DFT results

[RPBE//rev-vdW-DF2] Al(CH3CH(CH2)CH3)3 adsorbed on Al/Sc-terminated Al3Sc(111) precovered with 2.5 (Cp) per nm², 2.03 nm² cell (remark: the same calculation in rev-vdW-DF2 missed its lab check on clean surfaces; it binds differently on the clean surface): change in adsorption energy from the clean surface (positive if weaker) = 0.45 eV
[r2SCAN+rVV10//rev-vdW-DF2] SiH3N(CH3)2 adsorbed on Si-terminated tetragonal MoSi2(112) precovered with 3.6 (Cp) per nm², surface cell area 1.65 nm² (remark: the same calculation in rev-vdW-DF2 missed its lab check on clean surfaces; the search may have missed a lower arrangement of the layer; the clean surface's cell may differ in width; it binds differently on the clean surface): change in adsorption energy from the clean surface (positive if weaker) = 0.94 eV
[rev-vdW-DF2] Co/Si-terminated CoSi(100) precovered with 1.9 (EtCp) per nm², with SiH2CH3 adsorbed, surface cell area 1.56 nm² (remark: this method missed its lab check on clean surfaces; the clean surface's cell may differ in width): change in adsorption energy from the clean surface (positive if weaker) = 0.00 eV
[r2SCAN+rVV10//rev-vdW-DF2] CH3CH2OH_ad on the molybdenum (110) facet already bearing Cp ligands at a surface density of 2.3 nm⁻², surface cell area 1.75 nm² (remark: the same calculation in rev-vdW-DF2 missed its lab check on clean surfaces; the clean surface's cell may differ in width): change in adsorption energy from the clean surface (positive if weaker) = 0.18 eV
[r2SCAN+rVV10//rev-vdW-DF2] H2 on the Ru(10-15) surface at a 2,4-dimethylpentadienyl precoverage of 1.8 nm⁻², 1.69 nm² cell, dmpd: 2,4-dimethylpentadienyl (remark: the same calculation in rev-vdW-DF2 missed its lab check on clean surfaces; an adsorbed state may be short-lived; it may split as it lands; the clean surface's cell may differ in width): change in adsorption energy from the clean surface (positive if weaker) = 0.05 eV
[RPBE//rev-vdW-DF2] N2 adsorbed on Ir(111) already carrying 9.7 O adatoms per square nanometre, surface cell area 1.03 nm² (remark: the same calculation in rev-vdW-DF2 missed its lab check on clean surfaces; the search may have missed a lower arrangement of the layer; it binds differently on the clean surface): change in adsorption energy from the clean surface (positive if weaker) = 0.24 eV
[RPBE//rev-vdW-DF2] Al(CH3)3 adsorbed on Al/Ni-terminated NiAl(110) precovered with 1.2 dmap per nm², 1.64 nm² cell, dmap: 1-dimethylamino-2-propoxide (remark: the same calculation in rev-vdW-DF2 missed its lab check on clean surfaces; the layer rearranges into a lower form than its reference; the search may have missed a lower arrangement of the layer; the clean surface's cell may differ in width; it binds differently on the clean surface): change in adsorption energy from the clean surface (positive if weaker) = -0.02 eV
[RPBE//rev-vdW-DF2] SiH adsorbed on Si-terminated Mo3Si(110) precovered with 5.9 O per nm², 1.35 nm² cell (remark: the same calculation in rev-vdW-DF2 missed its lab check on clean surfaces; an adsorbed state may be short-lived): change in adsorption energy from the clean surface (positive if weaker) = 0.21 eV
[RPBE//rev-vdW-DF2] TiBr4 on Al-terminated Al3Ti(110) with 17.1 preadsorbed Al atoms per nm², surface cell area 1.4 nm² (remark: the same calculation in rev-vdW-DF2 missed its lab check on clean surfaces; the program warned about an electronic state; it binds differently on the clean surface): change in adsorption energy from the clean surface (positive if weaker) = 1.13 eV
[rev-vdW-DF2] CH2(ads) on Rh(111) with an initial acetylacetonate coverage of 1.9 per nm², 1.57 nm² cell, acac: acetylacetonate (remark: this method missed its lab check on clean surfaces; the clean surface's cell may differ in width): change in adsorption energy from the clean surface (positive if weaker) = 0.12 eV
[rev-vdW-DF2] SiH4 adsorbed on Si-terminated TaSi2(10-12) precovered with 11.8 Si per nm², 1.53 nm² cell (remark: this method missed its lab check on clean surfaces; an adsorbed state may be short-lived; the clean surface was searched harder than the layer; it binds differently on the clean surface): change in adsorption energy from the clean surface (positive if weaker) = 0.49 eV
[rev-vdW-DF2] Ni/Si-terminated NiSi(111) precovered with 1.9 (EtCp) per nm², with SiH3SiH2 adsorbed, surface cell area 1.54 nm² (remark: this method missed its lab check on clean surfaces; the clean surface's cell may differ in width): change in adsorption energy from the clean surface (positive if weaker) = -0.04 eV
[optB88-vdW//rev-vdW-DF2] SiH3SiHSiH3 adsorbed on Ni-terminated δ-Ni2Si(100) (axes b < a < c) precovered with 13.4 Si per nm², 1.05 nm² cell (remark: the same calculation in rev-vdW-DF2 missed its lab check on clean surfaces; the surface itself rearranges; a bond is so stretched that an adsorbate may be little more than its pieces; an adsorbed state may be short-lived; the clean surface was searched harder than the layer): change in adsorption energy from the clean surface (positive if weaker) = 2.07 eV
[optB88-vdW//rev-vdW-DF2] NbI5 adsorbed on Si-terminated NbSi2(10-12) precovered with 7.8 Cl per nm², 1.53 nm² cell (remark: the same calculation in rev-vdW-DF2 missed its lab check on clean surfaces; the surface itself rearranges; the layer rearranges into a lower form than its reference; an adsorbed state may be short-lived; it may split as it lands; the layer has a lower arrangement that the search missed; it binds differently on the clean surface): change in adsorption energy from the clean surface (positive if weaker) = 2.47 eV
[optB88-vdW//rev-vdW-DF2] WOF4 adsorbed on Si-terminated tetragonal WSi2(112) precovered with 6.4 Cl per nm², 1.24 nm² cell (remark: the same calculation in rev-vdW-DF2 missed its lab check on clean surfaces; the surface itself rearranges; the layer has a lower arrangement that the search missed; may include a further rebuilding of the surface; it binds differently on the clean surface): change in adsorption energy from the clean surface (positive if weaker) = 0.05 eV
[optB88-vdW//rev-vdW-DF2] Si3H8 on CoSi2(111), Si-terminated, precovered with acac (3.4 nm⁻²), 1.49 nm² cell, acac: acetylacetonate (remark: the same calculation in rev-vdW-DF2 missed its lab check on clean surfaces; the layer has a lower arrangement that the search missed; the clean surface's cell may differ in width): change in adsorption energy from the clean surface (positive if weaker) = 0.12 eV